Compound	System	Functional	Result
reactant complex (RC) for the ligand-exchange reaction Al(CH$_3$)$_2$Cl + BH$_3$ → AlH(CH$_3$)$_2$ + BH$_2$Cl in the gas phase	S = 0	ωB97X-D3(BJ)	length of the Al–Cl bond that is cleaved in the reaction 2.11 angstrom; Mayer bond order of the Al–Cl bond broken in the reaction 1.19; length of the B–H bond that is cleaved in the reaction 1.29 angstrom; Mayer bond order of the B–H bond broken in the reaction 0.52; Al-H internuclear distance for the bond formed in going from reactants to products 1.73 angstrom; Mayer bond order (MBO) of the Al–H bond created during the reaction 0.44
gaseous AlCl3(PMe3)⁺	doublet, cation of: trichloro(trimethylphosphine)aluminium	ωB97X-D3(BJ)	r(Al-Cl) (center to ligand) 2.072 angstrom; Al–P separation 2.788 angstrom; Cl–Al–Cl interatomic angle 120 °; smallest ∠(Cl–Al–P) 87 °; largest ∠Cl–Al–P 88 °
post-reaction complex of the ligand exchange VOCl$_3$ + Al(CH$_3$)$_3$ → VO(CH$_3$)Cl$_2$ + Al(CH$_3$)$_2$Cl in the gas phase	S = 0	ωB97X-D3(BJ)	Al-Cl internuclear distance for the bond formed in going from reactants to products 2.17 angstrom; Mayer bond order (MBO) of the Al–Cl bond created during the reaction 0.98
reactant complex of the gas-phase ligand exchange Ni(tmeda)Cl2 + AlH(CH3)2 → NiH(tmeda)Cl + Al(CH3)2Cl	triplet; tmeda: tetramethylethylenediamine	ωB97X-D3(BJ)	Al-Cl internuclear distance for the bond formed in going from reactants to products 2.38 angstrom; Mayer bond order (MBO) of the Al–Cl bond created during the reaction 0.52